Calculated properties

amorphous Ge0.5Ti0.5O1.45N0.36 deposited on Si by r2SCAN (remark: a learned potential made the glass; this method failed its lab check) -> insulator density 3.577 g/cm³, insulator's optical permittivity 3.933